Li₅SbS₃I₂ in #58
functional: r2SCAN shifted to the HSE06 gap
direct absorption onset at α = 1 μm⁻¹: 3.51 eV
calculated absorption edge offset above Eg: 0.09 eV
direct absorption onset at α = 10 μm⁻¹: 4.27 eV
coefficient of direct absorption for 589 nm light: 0.00 per μm
maximum theoretical PV efficiency for a 0.5-micrometer-thick absorber (direct absorption only): 1.2 %

Mg30NiMnO32 in P4/mmm
functional: r2SCAN+U shifted to the HSE06 gap
direct absorption onset at α = 1 μm⁻¹: 4.22 eV
calculated absorption edge offset above Eg: 0.01 eV
direct absorption onset at α = 10 μm⁻¹: 4.27 eV
coefficient of direct absorption for 589 nm light: 0.00 per μm
maximum theoretical PV efficiency for a 0.5-micrometer-thick absorber (direct absorption only): 0.0 %

C₂₈H₂₀Cl₆FeN₄ in #2
functional: r2SCAN+rVV10 shifted to the HSE06 gap
direct absorption onset at α = 1 μm⁻¹: 3.14 eV
calculated absorption edge offset above Eg: 0.02 eV
direct absorption onset at α = 10 μm⁻¹: 3.20 eV
coefficient of direct absorption for 589 nm light: 0.00 per μm
maximum theoretical PV efficiency for a 0.5-micrometer-thick absorber (direct absorption only): 2.7 %

BaLa2F8 in C2/m
functional: r2SCAN shifted to the HSE06 gap
direct absorption onset at α = 1 μm⁻¹: 9.16 eV
calculated absorption edge offset above Eg: 0.06 eV
direct absorption onset at α = 10 μm⁻¹: 9.41 eV
coefficient of direct absorption for 589 nm light: 0.00 per μm
maximum theoretical PV efficiency for a 0.5-micrometer-thick absorber (direct absorption only): 0.0 %